Relaxed structures from a DFT study of Co(iPr-amd)2 adsorbed on Co/Si-terminated CoSi(100) precovered with 10.2 H per nm²

They can include metastable forms and reference structures, such as a clean host or a free molecule. Learned potentials proposed many of the starting structures, and made any amorphous part.

A slab (C16Co65H50N4Si64, net moment 1.3 μB), relaxed in rev-vdW-DF2 with the first 64 atoms held:
199
Lattice="12.4992 0 0 0 12.4992 0 0 0 27.5" pbc="T T F"
Co 0 2.219 6
Co 6.25 2.219 6
Co 3.125 5.344 6
Co 9.374 5.344 6
Co 0 8.469 6
Co 6.25 8.469 6
Co 3.125 11.594 6
Co 9.374 11.594 6
Si 0.983 0 6.055
Si 7.232 0 6.055
Si 4.107 3.125 6.055
Si 10.357 3.125 6.055
Si 0.983 6.25 6.055
Si 7.232 6.25 6.055
Si 4.107 9.374 6.055
Si 10.357 9.374 6.055
Si 4.687 0.58 6.874
Si 10.937 0.58 6.874
Co 2.468 1.562 6.929
Co 8.718 1.562 6.929
Si 1.562 3.704 6.874
Si 7.812 3.704 6.874
Co 5.593 4.687 6.929
Co 11.842 4.687 6.929
Si 4.687 6.829 6.874
Si 10.937 6.829 6.874
Co 2.468 7.812 6.929
Co 8.718 7.812 6.929
Si 1.562 9.954 6.874
Si 7.812 9.954 6.874
Co 5.593 10.937 6.929
Co 11.842 10.937 6.929
Co 4.687 2.468 8.21
Co 10.937 2.468 8.21
Co 1.562 5.593 8.21
Co 7.812 5.593 8.21
Co 4.687 8.718 8.21
Co 10.937 8.718 8.21
Co 1.562 11.842 8.21
Co 7.812 11.842 8.21
Si 0.58 1.562 8.264
Si 6.829 1.562 8.264
Si 3.704 4.687 8.264
Si 9.954 4.687 8.264
Si 0.58 7.812 8.264
Si 6.829 7.812 8.264
Si 3.704 10.937 8.264
Si 9.954 10.937 8.264
Co 5.344 0 9.138
Co 11.594 0 9.138
Si 3.125 0.983 9.084
Si 9.374 0.983 9.084
Co 2.219 3.125 9.138
Co 8.469 3.125 9.138
Si 0 4.107 9.084
Si 6.25 4.107 9.084
Co 5.344 6.25 9.138
Co 11.594 6.25 9.138
Si 3.125 7.232 9.084
Si 9.374 7.232 9.084
Co 2.219 9.374 9.138
Co 8.469 9.374 9.138
Si 0 10.357 9.084
Si 6.25 10.357 9.084
Co 0.012 2.221 10.42
Co 6.262 2.221 10.42
Co 3.136 5.345 10.42
Co 9.386 5.347 10.422
Co 0.008 8.47 10.423
Co 6.26 8.469 10.421
Co 3.135 11.596 10.421
Co 9.386 11.593 10.42
Si 0.986 0.004 10.488
Si 7.237 0.006 10.487
Si 4.112 3.13 10.489
Si 10.362 3.131 10.489
Si 0.985 6.255 10.489
Si 7.236 6.254 10.49
Si 4.109 9.381 10.487
Si 10.36 9.377 10.491
Si 4.697 0.568 11.29
Si 10.946 0.567 11.285
Si 1.572 3.693 11.289
Si 7.823 3.692 11.29
Si 4.697 6.818 11.289
Si 10.947 6.82 11.294
Si 1.571 9.943 11.29
Si 7.822 9.942 11.286
Co 2.467 1.562 11.364
Co 8.716 1.564 11.362
Co 5.591 4.687 11.365
Co 11.839 4.69 11.368
Co 2.464 7.812 11.361
Co 8.716 7.81 11.368
Co 5.588 10.942 11.36
Co 11.842 10.935 11.362
Co 4.717 2.446 12.59
Co 10.969 2.448 12.59
Co 1.591 5.572 12.588
Co 7.841 5.569 12.593
Co 4.708 8.702 12.589
Co 10.959 8.703 12.601
Co 1.59 11.824 12.592
Co 7.844 11.822 12.589
Si 0.581 1.509 12.826
Si 6.829 1.508 12.835
Si 3.703 4.631 12.835
Si 9.955 4.629 12.841
Si 0.576 7.755 12.845
Si 6.821 7.75 12.836
Si 3.698 10.883 12.843
Si 9.951 10.877 12.831
Si 3.198 0.886 13.476
Si 9.447 0.888 13.469
Co 2.215 3.049 13.537
Co 8.463 3.044 13.546
Si 0.076 4.015 13.48
Si 6.324 4.011 13.477
Co 5.335 6.166 13.541
Co 11.588 6.175 13.55
Si 3.198 7.139 13.469
Si 9.447 7.136 13.481
Co 2.19 9.293 13.547
Co 8.43 9.291 13.544
Si 0.071 10.264 13.478
Si 6.318 10.267 13.456
Co 5.34 12.425 13.547
Co 11.572 12.425 13.531
H 8.697 1.935 14.666
H 2.459 1.951 14.659
H 5.551 5.069 14.668
H 11.807 5.065 14.673
H 2.455 8.201 14.664
H 8.71 8.202 14.671
H 5.583 11.319 14.662
H 11.898 11.346 14.657
H 5.522 0.732 14.784
H 11.485 0.691 14.796
H 2.358 3.832 14.787
H 8.605 3.838 14.794
H 5.5 6.946 14.791
H 11.792 6.99 14.777
H 8.307 10.055 14.809
H 2.13 10.011 14.853
H 4.618 9.383 15.617
H 1.914 6.148 15.873
H 10.161 10.411 15.982
H 0.554 1.288 16.088
H 6.027 8.872 16.591
C 4.94 9.049 16.612
H 4.449 8.084 16.801
H 4.423 0.503 16.898
C 1.971 5.757 16.899
H 10.855 11.738 16.932
H 2.846 5.09 16.961
C 10.203 10.856 16.985
C 0.688 1.652 17.116
H 1.075 5.142 17.067
H 1.622 2.231 17.154
H 10.707 6.959 17.186
H 9.188 11.191 17.25
H 12.359 2.343 17.342
H 5.234 10.968 17.477
N 1.258 8.048 17.645
Co 1.383 9.951 17.613
N 3.204 10.527 17.575
N 12.059 9.381 17.673
C 4.592 10.089 17.671
N 1.502 11.848 17.705
C 2.842 11.807 17.707
C 3.801 0.459 17.808
H 3.136 7.29 17.793
C 12.426 8.097 17.768
H 3.28 1.413 17.909
H 11.99 5.99 17.933
C 2.117 6.899 17.914
H 10.036 8.96 17.935
C 11.476 6.953 17.974
C 10.71 9.834 17.997
H 12.14 0.081 18.081
C 0.665 0.479 18.104
H 4.477 0.334 18.667
H 10.964 7.037 18.946
C 4.894 9.582 19.086
H 5.945 9.262 19.167
H 4.251 8.723 19.329
C 2.009 6.409 19.365
C 10.655 10.358 19.439
C 0.932 0.923 19.549
H 2.783 5.652 19.566
H 1.031 5.951 19.572
H 11.328 11.218 19.565
H 1.921 1.392 19.66
H 9.633 10.676 19.697
H 4.709 10.365 19.837
H 0.176 1.658 19.865
H 2.152 7.245 20.066
H 0.885 0.063 20.233
H 10.968 9.58 20.151

A slab (C16Co65H50N4Si64, net moment 1.4 μB), relaxed in rev-vdW-DF2 with the first 64 atoms held:
199
Lattice="12.4992 0 0 0 12.4992 0 0 0 27.5" pbc="T T F"
Co 0 2.219 6
Co 6.25 2.219 6
Co 3.125 5.344 6
Co 9.374 5.344 6
Co 0 8.469 6
Co 6.25 8.469 6
Co 3.125 11.594 6
Co 9.374 11.594 6
Si 0.983 0 6.055
Si 7.232 0 6.055
Si 4.107 3.125 6.055
Si 10.357 3.125 6.055
Si 0.983 6.25 6.055
Si 7.232 6.25 6.055
Si 4.107 9.374 6.055
Si 10.357 9.374 6.055
Si 4.687 0.58 6.874
Si 10.937 0.58 6.874
Co 2.468 1.562 6.929
Co 8.718 1.562 6.929
Si 1.562 3.704 6.874
Si 7.812 3.704 6.874
Co 5.593 4.687 6.929
Co 11.842 4.687 6.929
Si 4.687 6.829 6.874
Si 10.937 6.829 6.874
Co 2.468 7.812 6.929
Co 8.718 7.812 6.929
Si 1.562 9.954 6.874
Si 7.812 9.954 6.874
Co 5.593 10.937 6.929
Co 11.842 10.937 6.929
Co 4.687 2.468 8.21
Co 10.937 2.468 8.21
Co 1.562 5.593 8.21
Co 7.812 5.593 8.21
Co 4.687 8.718 8.21
Co 10.937 8.718 8.21
Co 1.562 11.842 8.21
Co 7.812 11.842 8.21
Si 0.58 1.562 8.264
Si 6.829 1.562 8.264
Si 3.704 4.687 8.264
Si 9.954 4.687 8.264
Si 0.58 7.812 8.264
Si 6.829 7.812 8.264
Si 3.704 10.937 8.264
Si 9.954 10.937 8.264
Co 5.344 0 9.138
Co 11.594 0 9.138
Si 3.125 0.983 9.084
Si 9.374 0.983 9.084
Co 2.219 3.125 9.138
Co 8.469 3.125 9.138
Si 0 4.107 9.084
Si 6.25 4.107 9.084
Co 5.344 6.25 9.138
Co 11.594 6.25 9.138
Si 3.125 7.232 9.084
Si 9.374 7.232 9.084
Co 2.219 9.374 9.138
Co 8.469 9.374 9.138
Si 0 10.357 9.084
Si 6.25 10.357 9.084
Co 0.028 2.218 10.426
Co 6.23 2.229 10.428
Co 3.126 5.323 10.44
Co 9.371 5.348 10.423
Co 6.252 8.442 10.413
Co 12.48 8.476 10.408
Co 3.142 11.602 10.434
Co 9.383 11.59 10.437
Si 0.997 0.009 10.508
Si 4.095 3.125 10.515
Si 10.365 3.141 10.451
Si 0.985 6.243 10.485
Si 7.224 6.216 10.508
Si 4.104 9.378 10.483
Si 10.355 9.394 10.494
Si 7.234 12.477 10.488
Si 10.977 0.548 11.301
Si 4.694 0.558 11.293
Co 8.72 1.546 11.314
Si 1.571 3.693 11.345
Si 7.822 3.703 11.282
Co 11.853 4.699 11.301
Si 4.686 6.795 11.277
Si 10.945 6.837 11.274
Co 2.45 7.809 11.318
Co 8.725 7.798 11.349
Si 7.823 9.932 11.297
Si 1.555 9.961 11.278
Co 5.639 10.885 11.305
Co 2.495 1.569 11.389
Co 5.587 4.644 11.443
Co 11.844 10.928 11.378
Co 10.964 2.465 12.522
Co 4.754 8.682 12.599
Co 10.922 8.737 12.64
Co 1.596 11.808 12.615
Si 6.849 1.597 12.69
Co 4.708 2.42 12.725
Co 7.812 5.532 12.689
Co 1.577 5.629 12.669
Si 6.847 7.777 12.692
Si 0.536 7.905 12.721
Co 7.882 11.816 12.65
Si 0.558 1.542 12.774
Si 3.682 4.624 12.844
Si 3.729 10.973 12.782
Si 10.004 10.959 12.828
Si 10.003 4.614 12.855
Si 9.49 0.92 13.412
Co 8.524 3.012 13.449
Si 0.002 4.025 13.432
Si 9.455 7.06 13.431
Si 3.176 7.199 13.414
Co 2.258 9.337 13.439
Co 5.427 12.422 13.382
Co 5.302 6.203 13.523
Co 11.59 6.151 13.471
Si 6.304 10.262 13.484
Co 2.12 3.049 13.636
Co 8.454 9.237 13.573
Co 11.578 12.442 13.635
Si 3.229 0.912 13.661
Si 6.371 3.913 13.714
Si 0.099 10.284 13.664
H 7.013 0.002 13.906
H 10.095 9.377 13.943
H 6.9 5.929 14.021
H 0.668 6.234 13.975
H 5.1 9.242 14.101
H 4.844 2.659 14.183
H 4.645 5.236 14.476
H 8.542 1.96 14.586
H 8.556 8.027 14.614
H 2.474 8.221 14.578
H 2.477 10.188 14.632
Co 1.187 0.692 14.748
H 8.708 3.788 14.699
H 11.215 6.202 14.932
H 5.302 6.854 14.861
H 8.121 9.893 14.873
H 6.183 3.839 15.208
H 12.363 8.075 15.224
H 10.751 2.527 15.273
H 2.295 5.217 15.386
H 4.149 11.708 15.355
N 12.334 10.09 15.513
N 3.083 0.928 15.624
N 2.531 3.201 15.586
N 11.937 12.398 15.63
H 9.22 0.395 15.893
H 12.4 2.544 15.93
H 5.695 1.127 16.08
C 12.38 8.726 16.111
C 11.352 2.292 16.157
C 2.376 4.532 16.245
C 12.195 11.191 16.241
C 3.929 12.344 16.235
C 2.898 2.144 16.28
H 0.205 4.772 16.335
H 10.209 8.682 16.291
C 11.245 0.845 16.583
H 4.537 4.635 16.624
H 1.441 7.332 16.628
H 1.996 9.001 16.64
C 5.301 0.325 16.726
H 6.009 11.982 16.672
C 9.797 0.41 16.829
H 2.265 11.102 16.794
C 1.152 8.355 16.898
C 11.095 8.39 16.873
H 11.015 2.941 16.982
C 1.058 4.677 17.022
H 3.636 6.109 17.004
H 11.054 7.301 17.025
C 3.596 5.01 17.054
C 3.229 11.41 17.213
H 3.846 10.506 17.336
H 9.727 11.899 17.259
H 11.776 0.789 17.545
H 9.302 1.116 17.515
H 1.094 5.585 17.639
H 0.858 3.831 17.695
C 12.351 11.117 17.745
H 5.288 0.681 17.766
C 3.11 2.18 17.773
H 11.044 8.87 17.861
H 4.137 2.485 18.015
H 1.001 8.373 17.989
H 0.336 10.19 18.043
H 3.554 4.731 18.115
H 0.476 11.946 18.1
H 2.935 1.196 18.214
H 3.067 11.831 18.217
H 2.434 2.892 18.25
H 11.384 11.181 18.265
